{"compound": "anion dissociation (AsO2Cl⁻ → AsOCl + O⁻, gas phase)", "method": "ωB97M-V//ωB97X-D3(BJ)", "remark": "not checked against measurements", "dissociation energy at 0 K [eV]": 4.24}
{"compound": "(11-23)[1-100] STGB in hcp Re", "method": "PBEsol with spin–orbit coupling + Landauer transport", "remark": "the same calculation in r2SCAN missed its lab check", "specific resistance [fΩ m²]": 1.21, "mean electron reflection probability [%]": 54.4, "Landauer conductance per area [×10¹⁵ S/m²]": 0.4513}
{"compound": "amorphous In-Zn mixed oxide with a molar In-to-Zn ratio of 1:2", "system": "O atom (of a hydroxyl; neighbours In at 2.11 Å (which has 4 O), In at 2.18 Å (6 O); H at 0.992 Å; 0.99 Å from the defect) at an O vacancy holding two H (charge +2; as one H on metal and a hydroxyl; the missing O was bonded to 2 In and 2 Zn; nearest metals Zn at 1.9 Å, In at 2.0 Å, In at 2.3 Å, Zn at 3.0 Å and Zn at 3.5 Å)", "method": "r²SCAN", "remark": "not checked against measurements; a learned potential made the glass; without the cell's charged background, about 0.2 eV higher per unit of positive charge; with the core hole its sign may differ", "initial-state O 1s binding-energy shift (relative to its element's mean in the defect-free film) [eV]": 0.38, "initial-state O 1s binding-energy shift (relative to the same atom without the defect) [eV]": 0.73}
{"compound": "bare Si0.5Ge0.5(100), with buckled dimers (p(2×2)) versus amorphous SiO2 with 4.1 OH per nm²", "system": "initial uptake of SiH4 with no inhibitor, 10 Pa precursor partial pressure", "method": "transition-state theory on HSE06-D3(BJ)//r2SCAN+rVV10 (no better than guessing on published processes)", "remark": "r2SCAN+rVV10 missed its lab check on sticking probabilities; first steps on ideal surfaces, not a film's selectivity; one patch of a glass that a learned potential made; the limits are for a further step that takes 1 s or no time; the slab has a lower form; this approach missed its lab check on selectivity", "lower limit of log10 of the uptake rate on bare SiGe over that on SiO2 (600 °C)": 6.0, "upper limit of log10 of the uptake rate on bare SiGe over that on SiO2 (600 °C)": 7.6}
{"compound": "wurtzite Al0.67Sc0.33N with Be on 2.08% of the cation sites and O on 2.08% of the anion sites", "system": "zero pressure, one Al31Sc16BeN47O SQS, single-domain state", "method": "HSE06", "remark": "the same calculation in r2SCAN+rVV10 missed its lab check", "piezoelectric constant d33 [pm/V]": 22.9, "piezoelectric constant d31 [pm/V]": -8.1, "piezoelectric constant d15 [pm/V]": -2.1, "piezoelectric constant d33,f of a clamped film (along c) [pm/V]": 12.57}
{"compound": "Si2N2O with an amorphous structure", "system": "reaction Si-N + H2 → Si-H + H-N of one molecule with one Si-N bond, 3-bond average, typical sites", "method": "rev-vdW-DF2 on r2SCAN+rVV10 geometries", "remark": "barely checked against measurements; a learned potential made the glass; probably about 0.2 eV too low, to judge by coupled cluster on molecules; at some sites the attacked bond doesn't fully break", "transition-state energy (relative to the free gas and the empty glass) [eV]": 2.76, "activation barrier (from the molecule's lowest state beside the bond) [eV]": 2.20}
{"compound": "*HfNCl3 → *HfNCl2 + *Cl on the Hf/N-terminated HfN(100) facet", "method": "r2SCAN+rVV10//rev-vdW-DF2", "remark": "the same calculation in rev-vdW-DF2 missed its lab check; the program warned about an electronic state", "activation barrier from the adsorbed reactant [eV]": 0.69}
{"compound": "gas-phase insertion Pt(CH3)2(cod) + SiCl2 → Pt(SiCl2CH3)(CH3)(cod)", "system": "cod: 1,5-cyclooctadiene", "method": "r2SCAN-D4//ωB97X-D3(BJ)", "remark": "the same calculation in ωB97M-V missed its lab check on transition metals' reaction enthalpies", "reaction enthalpy at 298 K [kJ/mol]": -278.9}
{"compound": "wurtzite Al0.67Sc0.33N doped with 16.7% B on the cation sites", "system": "zero pressure, one Al24Sc16B8N48 SQS, single-domain state", "method": "LDA", "remark": "the same calculation in r2SCAN+rVV10 missed its lab check", "piezoelectric constant d33 [pm/V]": 30.6, "piezoelectric constant d31 [pm/V]": -10.7, "piezoelectric constant d15 [pm/V]": -2.1, "piezoelectric constant d33,f of a clamped film (along c) [pm/V]": 15.34}
{"compound": "Si52N56H16 supercell representing Si-rich amorphous SiN:H with 13 at% H", "system": "reaction Si-N + HF → Si-F + H-N of one molecule with one Si-N bond, one bond chosen as representative, 1.75 Å long, coordination 4 N at the attacked Si and 3 Si at the leaving N, angles to the bond at that N 118° and 127°", "method": "r2SCAN on r2SCAN+rVV10 geometries", "remark": "not checked against measurements; the glass is a bond-switching model", "energy of the molecule beside the bond before it reacts (relative to the free gas and the empty glass) [eV]": -0.47}
{"compound": "the gas-phase reaction Al(C2H5)2Cl → Al(C2H5)Cl + C2H5", "method": "PBE0-D3(BJ)", "remark": "not checked against measurements", "reaction enthalpy at 298 K [kJ/mol]": 303.5, "reaction entropy at 298 K and 1 bar [J/(mol K)]": 194}
{"compound": "amorphous SiO2 surface bearing 4.1 OH groups per nm²", "system": "reaction O-H* + MoCl5 → O-MoCl4* + HCl at a full inhibitor layer of butyltrihydroxysilane (bound by Si(nBu)(OH)3 + H* → SiC4H11O2* + H2O; 2.8 per nm²), 1.45 nm² supercell", "method": "r2SCAN+rVV10", "remark": "not checked against measurements; one patch of a glass that a learned potential made; the slab has a lower form", "transition-state energy (relative to the separated reactants) [eV]": 0.59, "activation barrier (from the adsorbed state) [eV]": 1.67, "shift of the transition-state energy by the inhibitor (inhibited less uninhibited surface, each at its best site) [eV]": 1.00, "reaction energy (from the separated reactants to the adsorbed products) [eV]": 0.24, "reaction energy (from the separated reactants to the separated products) [eV]": 0.13}
{"compound": "glassy InGaZnO4", "system": "O atom (neighbours Zn at 1.95 Å (which has 4 O), Zn at 1.97 Å (4 O), In at 2.14 Å (6 O), In at 2.28 Å (6 O)), quenched sample no. 2, free of defects, convolved with a 1 eV broadening function, energies calibrated on the observed peak of ZnO", "method": "r2SCAN with a full core hole", "remark": "such values missed their lab check; a learned potential made the glass", "onset of the O K-edge absorption (where the cross-section reaches 0.25 Mb) [eV]": 531.75, "centroid of the O K-edge absorption (over 528 to 548 eV) [eV]": 538.35, "peak energy of the O K-edge absorption (1st of 2 peaks) [eV]": 533.5, "peak energy of the O K-edge absorption (2nd of 2 peaks) [eV]": 537.3}
{"compound": "clean Au(111)", "system": "ordered monolayer of the thiol C11H24S (R-SH → RS* + ½ H2, R = undecyl), 4.58 molecules/nm², 1 per cell", "method": "r2SCAN+rVV10 on rev-vdW-DF2 geometries", "remark": "not checked against measurements; without the herringbone reconstruction", "work function of the uncoated surface [eV]": 5.25}
{"compound": "glassy Ga2O3", "system": "Ga atom (bonded to 5 O at 1.92 to 2.06 Å), defect-free quenched configuration #2", "method": "r²SCAN", "remark": "such values missed their lab check; a learned potential made the glass; the sign means little, as η is near 1", "quadrupole coupling C_Q of ⁷¹Ga [MHz]": 11.9, "field-gradient asymmetry η": 0.90}
{"compound": "NH2- and NH-covered beta-phase Si3N4(0001) (6.0 and 6.0 per nm², respectively)", "system": "Cl atom (in Cl4H2NSi2; bonded to Si; Cl-Si 2.09 Å) of the adsorbed product of the step N-Si(SiCl3)Cl2* + NH3 → N-Si(SiCl3)Cl(NH2)* + HCl (earlier: Si2Cl6 binds at N-H and loses Cl as HCl; SiCl3 = trichlorosilyl), surface concentration Γ = 0.67 nm⁻²", "method": "PBEsol ΔSCF on r2SCAN+rVV10 geometries", "remark": "not checked against measurements; the product may have lower forms", "core-level Cl 2p3/2 binding-energy shift (relative to Cl bonded to Si in gaseous Si2Cl6) [eV]": -2.69}
{"compound": "single Nb atom on unsupported 1H-phase MoS2 monolayer with a Mo vacancy and three of the S atoms bonded to it also missing, cut from the upper face", "system": "at the saddle point for penetration through the sheet", "method": "r2SCAN+rVV10", "deformation energy of the sheet [eV]": 0.96}
{"compound": "otherwise H-covered Si(001)-2×1", "system": "band of the symmetric B-H stretch of BH2 bonded to Ge and Si (one mode per cell) at the reacting site after the step B2H6(g) → BH3* + BH3(g) (at the two atoms of one dimer (bare Si and bare Ge)), 2.4 nm² cell", "method": "GGA-PBEsol", "remark": "the product may have lower forms", "mean length of the stretching bonds [Å]": 1.208}
{"compound": "N_O in amorphous In-Zn oxide (In:Zn = 2:1)", "system": "on a fourfold-coordinated O site with In neighbors at 2.07, 2.15, 2.23 and 2.52 Å in the defect-free host", "method": "HISS", "remark": "a learned potential made the glass; not checked against measurements, and a related check on crystals missed; one site in one model", "transition level below conduction band (+1/-1) [eV]": 0.62, "transition level above valence band (+1/-1) [eV]": 2.25}
{"compound": "Ti(CH3)* → Ti(CH2)* + H* on the Si-terminated C54-TiSi2(111) surface", "method": "rev-vdW-DF2", "remark": "this method missed its lab check; the barrier may be too low, as DFT didn't follow the whole path", "activation barrier from the adsorbed reactant [eV]": 1.19}
{"compound": "a-InGaZnO (In:Ga:Zn = 2:1:1)", "system": "O atom (bonded to 1 In, 1 Ga and 1 Zn; 2.52 Å from the defect) at interstitial H (charge -1; as a hydroxyl; nearest metals Ga at 2.3 Å, Zn at 2.5 Å, In at 2.7 Å, In at 2.8 Å and Zn at 2.8 Å)", "method": "r²SCAN", "remark": "not checked against measurements; a learned potential made the glass; it may ionize in a larger cell; metals trap two of the electrons, and in HSE06 such forms are almost never as stable as charge +1; includes a lasting rearrangement of the glass; without the cell's charged background, about 0.2 eV higher per unit of positive charge; with the core hole its sign may differ", "initial-state O 1s binding-energy shift (relative to its element's mean in the defect-free film) [eV]": -0.35, "initial-state O 1s binding-energy shift (relative to the same atom without the defect) [eV]": 0.13}
{"compound": "dicobalt hexacarbonyl tert-butylacetylene adsorbed on bare Co(0001)", "system": "not dissociated, surface concentration 0.68E14 cm-2", "method": "r2SCAN+rVV10", "net Bader charge on the adsorbate [e]": -2.50, "work function change on adsorption [eV]": -0.14, "magnitude of the adsorbate's Hirshfeld spin moment [μB]": 0.55}
{"compound": "N2O adsorption on TiN(111) carrying a complete O overlayer in the positions of the next N plane", "system": "not dissociated, surface concentration 1.08E14 cm-2", "method": "r2SCAN+rVV10", "remark": "an idealized termination; at best metastable, as a reacted form is lower in r2SCAN+rVV10", "net Bader charge on the adsorbate [e]": 0.00, "work function change on adsorption [eV]": -0.02}
{"compound": "Σ3 (441)/(225)[1-10] asymmetric tilt GB in B1-MgO", "method": "r²SCAN", "shortest Mg-Mg distance [Å]": 2.54, "shortest Mg-O distance [Å]": 1.87, "shortest O-O distance [Å]": 2.71}